Within HSE06, the C_N-Zn_Al associate in 2H-AlN (most stable configuration of each charge state) (remark: the spin is unsure; not checked against measurements) is found to have a Fermi level above E_V at which the stable charge state changes between 0 and -1, for a hydrostatic volume change of -1.5% of 1.502 eV, a Fermi level above E_V at which the stable charge state changes between 0 and -1, for a hydrostatic volume change of +1.5% of 1.482 eV, an ε(0/-1) − E_VBM at -2% biaxial (001) strain of 1.618 eV, an ε(0/-1) − E_VBM at +2% biaxial (001) strain of 1.350 eV, an ε(0/-1) − E_VBM under [100] uniaxial stress at -1% strain of 1.528 eV and an ε(0/-1) − E_VBM under [100] uniaxial stress at +1% strain of 1.471 eV.
Within harmonic transition-state theory on optB88-vdW//rev-vdW-DF2, the reaction CH3OH* → CH2OH* + H* on Rh(111) precovered with 1.9 acac per nm² (1.57 nm² cell, acac: acetylacetonate) (remark: the same calculation in rev-vdW-DF2 missed its lab check on clean surfaces' barriers; the barrier may be too high, as the path starts above the reactants' lowest state) is found to have a lg(k_fwd/s⁻¹) at 200 °C of 5.3, a lg(k_fwd/s⁻¹) at 300 °C of 6.6, a lg(k_fwd/s⁻¹) at 400 °C of 7.6 and a log10 k_b (s⁻¹ per site, unit coverages) at 300 °C of 9.3.
Ni on Si's site in ZrSiO4 in I41/amd was studied in HSE06 (remark: less sure for a partly filled d or f shell; the host's gap may be too narrow; this method missed its lab check), where its E(+1/0) - E_VBM equals 0.49 eV, its E_CBM - E(+1/0) equals 5.97 eV, its E(0/−1) - E_VBM equals 1.16 eV, its E_CBM - E(0/−1) equals 5.30 eV, its E(−1/−2) - E_VBM equals 3.33 eV and its E_CBM - E(−1/−2) equals 3.13 eV.
A Cu_Si center in orthorhombic Si2N2O in Cmc2_1 (total spin moment of 4 μB in the +1 charge state and 3 μB in the 0 charge state) was studied in HISS + one-dimensional multiphonon theory with HSE06 coupling (remark: from an extrapolated curve; such values missed their lab check badly, and real capture can be far faster), where its direct multiphonon hole capture cross-section at 300 K, charge state 0 equals 2.4e-15 cm².
Within r2SCAN ΔSCF, a Ga atom (neighbours O at 1.84, 1.85 and 1.85 Å; H at 1.54 Å; nearest metal Zn at 2.90 Å; 1.54 Å from the defect) at an O vacancy with one H 2.0 Å away (charge -1; as H on metal; the missing O was bonded to 1 In and 2 Ga; the metals nearest to the vacant site are Ga at 1.5 Å, In at 1.6 Å, Ga at 2.3 Å, Ga at 3.3 Å and Zn at 3.6 Å) in In-Ga-Zn oxide (amorphous, 1:4:1 metal atomic ratio) (remark: not checked against measurements; a learned potential made the glass; metals trap two of the electrons, and in HSE06 such forms are almost never as stable as charge +1; without the cell's charged background, about 0.2 eV higher per unit of positive charge) is found to have a Ga 2p core-level binding energy shift relative to the Ga average in the defect-free film of -0.35 eV.
Within rev-vdW-DF2, solid TiZr(C5H11NO2)3(C3H7O)2 (C5H11NO2 has SMILES CN(CC[O-])CC[O-], C3H7O has SMILES CCC[O-]) (molecular crystal, space group C2/c, 4 formula units per primitive cell, an ordered model of a disordered crystal) is found to have a d_avg(Ti–O) of 1.943 angstrom, a d_avg(Zr–O) of 2.114 angstrom, a d_avg(Ti–N) of 2.366 angstrom, a d_avg(Zr–N) of 2.440 angstrom, a mean bridged Ti-Zr distance of 3.460 Å and a closest intermolecular O···H contact of 2.21 angstrom.
The reaction Zr* + 4 F* + 3 H2(g) → ZrH3F(g) + 3 HF(g) at the added Zr atom (originally bonded to 6 F) on β-ZrF4(100) bearing one additional ZrF4 unit (in-plane supercell area: 1.54 nm2) was studied in r2SCAN+rVV10 (remark: this method missed its lab check on which materials etch), where its ΔE_overall per atom removed equals 9.14 eV.
An F atom (in CF2; bonded to C; one of 2 alike) of reacted CF2 (turned into C2H3F2 (with CH3 from the slab, on Si)) on (111) face of silicon in which each topmost atom carries one CH3 (surface coverage 0.87 nm⁻²) was studied in r2SCAN ΔSCF on r2SCAN+rVV10 geometries (remark: other products may be lower), where its F 1s BE (vs. E_vac of the adsorbate-free surface, one-point calibration to experiment) equals 690.51 eV.
Within HSE06-D3(BJ)//r2SCAN+rVV10, the etch step *GaF + HF(g) → *GaF-F + H (on 1 O), where F is shared with Ga (HF splitting its H-F bond; once the site has reacted with 1 HF) on bare β-Ga2O3(010) slab (lateral cell size: 1.37 nm²) (remark: not checked against measurements; other bonds change too; the surface is metastable, as it has a lower form) is found to have an energy change for the same dissociation from isolated reactants to the lowest-energy product found, in any bonding arrangement of -1.68 eV.
Within r²SCAN, a Zn atom (bonded to 4 O; 3.38 Å from the defect) at interstitial H (charge -1; as a hydroxyl; nearest metals Zn at 2.6 Å, In at 2.7 Å, In at 3.0 Å, In at 3.1 Å and In at 3.1 Å) in In-Ga-Zn oxide (amorphous, 2:1:1 metal atomic ratio) (remark: not checked against measurements; a learned potential made the glass; metals trap two of the electrons, and in HSE06 such forms are almost never as stable as charge +1; includes a lasting rearrangement of the glass; without the cell's charged background, about 0.2 eV higher per unit of positive charge; with the core hole its sign may differ) is found to have a ΔE_B(Zn 1s, initial state) with respect to the pristine-film Zn average of -0.25 eV and a defect-induced initial-state shift in the Zn 1s binding energy of the same atom of -0.05 eV.
An O atom (bonded to 1 Ga and 2 Zn at 1.88 to 1.89 Å) in amorphous gallium-zinc oxide (1:2 Ga:Zn) (defect-free, melt-quenched sample 6) was studied in r²SCAN (remark: such values missed their lab check; a learned potential made the glass; the sign means little, as η is near 1), where its ¹⁷O quadrupole coupling C_Q (eQV_zz/h) equals 3.65 MHz and its quadrupolar asymmetry parameter η_Q equals 0.94.
Within RPBE//rev-vdW-DF2, the reaction CH3OH* → CH2OH* + H* on Si/Ti-terminated Ti5Si3(0001) (remark: the program warned about an electronic state) is found to have an E_TS − E_IS, with the adsorbed reactant as initial state of 0.94 eV and an E_TS relative to the gas-phase reactant of 0.42 eV.
a short-circuited Mo(110)/Hf0.5Zr0.5O2(001)/Mo(110) capacitor with a polar Pca2_1 film (8 cation planes thick, ordered alloy, bcc Mo strained to fit the film, abrupt single-domain model, polarization counted from cubic fluorite, with 1/2 N added for each outermost cation at its top interface, at the bottom electrode) was studied in PBEsol with a finer k-mesh on r2SCAN+rVV10 geometries (remark: the same calculation in r2SCAN+rVV10 missed its lab check; includes any change in the interface's bonding), where its electron barrier change ΔΦ_n upon polarization switching (away from the electrode minus toward it) equals -0.03 eV.
the aqueous cleavage of the Si-O bond of Si(OH)3-OH by water (helped by H2PO4⁻) (3 further explicit waters, etchant at 1 mol/L, associative path) was studied in ωB97M-V/C-PCM//B3LYP-D4 (remark: this method missed its lab check), where its maximum Gibbs energy rise from the reactants or any minimum to a later transition state at 25 °C equals 59.6 kJ/mol and its log10 of the per-bond transition state theory rate in s⁻¹ at 25 °C in 1 M etchant equals 2.4.
Hf(NH3)Cl3* → Hf(NH2)Cl3* + H* on Hf/N-terminated HfN(100) was studied in harmonic transition-state theory on rev-vdW-DF2 (remark: this method missed its lab check on barriers; the barrier may be too low, as DFT didn't follow the whole path), where its lg(k_fwd/s⁻¹) at 200 °C equals 10.8, its lg(k_fwd/s⁻¹) at 300 °C equals 11.0, its lg(k_fwd/s⁻¹) at 400 °C equals 11.2 and its log10 k_b (s⁻¹ per site, unit coverages) at 300 °C equals -3.7.
Within RPBE, a lone Si adatom on the Ru(0001)-(1×1)-H surface with H at the fcc sites (remark: not checked against measurements) is found to have an atomic adsorption energy with respect to the isolated atom (negative means binding) of -4.146 eV.
the elementary step H2O* + F* ⟶ HF* + OH* on F-precovered Mo(321) at 10.8 F per nm² (periodic surface cell of 1.11 square nanometres) was studied in rev-vdW-DF2, where its breaking O-H bond distance at the TS equals 1.14 angstrom, its d_TS(H-F), forming bond equals 1.25 angstrom, its magnitude of the TS imaginary frequency with the slab atoms held fixed equals 255 1/cm, its net Bader charge of the adsorbate at the transition state equals -0.63 e and its ZPE correction to E_a,fwd equals -0.06 eV.
the wet chemical oxidation of the In-P bond in InP (cluster model InCl2(H2O)-PH2) by aqueous Br2 (3 additional explicit waters, etchant concentration 1 mol L⁻¹, via a stepwise oxidation mechanism, not the lowest route located) was studied in ωB97M-V/SMD//B3LYP-D4 (remark: this method missed its lab check; rough, as a constrained structure stands in for a saddle; the metal has fewer neighbors than in many solids, so may react far more easily than its film; the metal may hold too few waters; ωB97M-V's barriers on metals are below measured ones), where its maximum Gibbs energy rise from the reactants or any minimum to a later transition state at 25 °C equals 19.5 kJ/mol.
Within r2SCAN+rVV10//rev-vdW-DF2, gaseous Hf2(C6H15NSi)2(NMe2)4 in the saturated vapor over solid Hf2(C6H15NSi)2(NMe2)4 (C6H15NSi has SMILES CC(C)(C)[Si](C)(C)[N-2]) (molecular crystal, SG P21/c, 2 f.u./primitive cell) (remark: the same calculation in rev-vdW-DF2 missed its lab check on differences between like compounds; melting and decomposition are ignored) is found to have a mole fraction at T(P_vap = 1 Torr) of 1.
The reaction 1/2 H2(g) → H(surface) on initially bare Si0.5Ge0.5(100)-p(2×2) with buckled dimers after adsorption of 8.2 H per nm² (in-plane supercell area: 1.23 nm2) was studied in r2SCAN+rVV10 (remark: this method missed its lab check on metals; a rebuilt layer, which a real surface needn't reach; one random arrangement of the alloy), where its mean ΔE_rxn from zero up to this coverage equals -0.70 eV and its mean differential reaction energy over the coverage step from 6.5 per nm² to this coverage equals -0.06 eV.
Within ωB97M-V//r2SCAN+rVV10, the etch reaction CuCl(s) + CO(g) → CuCl(CO)(g) of bulk solid CuCl in F-43m (remark: only r2SCAN+rVV10 has a lab check's verdict) is found to have a ΔE_overall per atom removed of 0.73 eV.
The step along [0001] on the (10-10) surface of Co in P63/mmc (unreconstructed, terrace ending in a close pair of planes, one layer high, from the vicinal (3-1-20) surface with terraces 6.1 Å wide, lowest-energy edge termination in PBEsol, whose least coordinated atom is Co with 7 neighbours, for the Co atom with 8 neighbours within 2.92 Å) was studied in PBEsol, where its atomic shift from the bulk-truncated position perpendicular to the vicinal plane (positive toward the vacuum) equals -0.04 angstrom, its mean bond strain with respect to the bulk crystal equals -1.1 %, its centre of gravity of the occupied d states referenced to the Fermi energy equals -2.10 eV and its site-resolved magnetic moment equals 1.80 Bohr magnetons.
Within r2SCAN on HSE06 geometries, the Si_C-C_i associate in cubic C in Fd-3m (charge +1, spin 1/2, about Cs symmetry, nucleus: C with 3 C at 1.40 to 1.49 Å and 1 Si at 1.78 Å, 2.12 Å from the atom with the most spin) is found to have a ∫(ρ↑ − ρ↓) dV over the atom's Voronoi cell of 0.095 electrons.
Within HSE06, interstitial oxygen near the interface between amorphous HfO2 and the underlying amorphous In2O3 (0.0 Å from interface 1 inside amorphous HfO2, coordinated by 1 Hf + 2 O in the +2 charge state and by 2 Hf + 1 In in the -2 state) (remark: one site in one model) is found to have a net spin moment of the cell at charge +1 of 1 Bohr magnetons, a shortest interatomic distance from the O atom to a bonded neighbor, O, charge state +1 of 1.299 angstrom, an IAO atomic charge of O for the defect in charge state +1 of -0.17 e and a largest local magnetic moment by Hirshfeld analysis, on O, charge state +1 of 0.49 Bohr magnetons.
Within HSE06, the Al_Y-H_i associate in cubic Y2O3 (charge 0, spin 1/2, on the Y site with 6 O at a mean 2.28 Å, about C1 symmetry, nucleus: O with 4 Y at 2.27 to 2.28 Å and 1 H at 2.59 Å, 2.59 Å from the atom with the most spin) (remark: this charge is never the stable one) is found to have a ¹⁷O isotropic hyperfine coupling constant of -12.4 MHz, a ¹⁷O anisotropic hfi parameter (A∥ − a)/2 of -6.45 MHz, a C_Q(¹⁷O) of -0.90 MHz, an electric field gradient asymmetry parameter of 0.73, a ∫(ρ↑ − ρ↓) dV over the atom's Voronoi cell of 0.036 electrons and a site-projected net spin of s character (PAW sphere) of 0.002 electrons.
The Si_Ga-Si_Ga associate in 3C-GaP (charge 0, Cs symmetry, local vibrational mode: the 5th highest of 6, mostly of atoms other than the defect's Si and Si, in a phonon gap) was studied in r²SCAN (remark: its lab check passed, but had no case like this; the structure may be metastable in r2SCAN), where its harmonic vibrational wavenumber equals 289 1/cm.
A Ga atom (bonded to 4 O; 2.70 Å from the defect) at interstitial H (charge -1; as a hydroxyl; nearest metals Ga at 2.3 Å, Ga at 2.6 Å, Zn at 2.6 Å, Ga at 2.7 Å and In at 2.9 Å) in amorphous In-Ga-Zn oxide (In:Ga:Zn = 3:2:1) was studied in r²SCAN (remark: such values missed their lab check; a learned potential made the glass; it may ionize in a larger cell; metals trap two of the electrons, and in HSE06 such forms are almost never as stable as charge +1), where its ⁷¹Ga quadrupolar coupling constant C_Q equals 13.9 MHz and its quadrupolar asymmetry parameter η_Q equals 0.33.
Within r²SCAN, an O atom (bonded to 2 In and 3 Zn; to 2 In and 2 Zn without the defect; 3.62 Å from the defect) at an O vacancy with one H 4.1 Å away (charge -1; as H on metal; the missing O was bonded to 2 In and 2 Zn; the metals nearest to the vacant site are Zn at 1.6 Å, In at 1.8 Å, In at 2.5 Å, In at 3.1 Å and Zn at 3.3 Å) in amorphous indium-zinc oxide (1:1 In:Zn) (remark: such values missed their lab check; a learned potential made the glass; metals trap two of the electrons, and in HSE06 such forms are almost never as stable as charge +1) is found to have a ¹⁷O quadrupole coupling C_Q (eQV_zz/h) of 0.87 MHz and a quadrupolar asymmetry parameter η_Q of 0.61.
interfacial Ta at coincident Mo(110)/Ti(0001) (one solute atom per 1.05 nm², with Ti strained 1.4% and -0.6% to fit a 15:14 surface-cell match at 0.4° rotation) was studied in r²SCAN (remark: this method missed its lab check; an idealized interface, with no sites tried inside the Ti; the partner has distorted; the host has moments that may be an artifact), where its Rice-Wang ΔW_sep per solute, solute retained on the cleaved Ti surface (< 0 embrittling) equals 2.51 eV and its W_sep(segregated) − W_sep(clean), solute on the Ti free surface equals 0.38 J m⁻².
an O vacancy with added H and F near the interface of SiO2 on Si(001) (model 2) (in the silicon, 0.8 Å away from interface 1) was studied in HSE06 (remark: one site in one model; not checked against measurements), where its ΔE of passivation with H2 and F2 molecular references at E_F = E_midgap(Si), negative = exothermic equals -3.57 eV and its passivation reaction energy (negative if exothermic) from HF (Fermi level at mid-gap of Si) equals -0.67 eV.
Within r2SCAN+rVV10//rev-vdW-DF2, decomposition of NH3* to NH2* + H* on Ru/Si-terminated RuSi(110) in the CsCl structure type, preloaded with 6.2 N/nm² (periodic surface cell of 0.97 square nanometres) (remark: not checked against measurements; the surface itself rearranges; an adsorbed state may be short-lived) is found to have a reaction energy with each species adsorbed separately of 0.66 eV.
Within r²SCAN, an Ir_Sc center in cubic ScAl in Pm-3m (remark: not checked against measurements; may not be converged with the cell's size) is found to have a defect formation energy of dissolved Ir, chemical potentials fixed by bulk Ir and bulk Sc of -0.24 eV.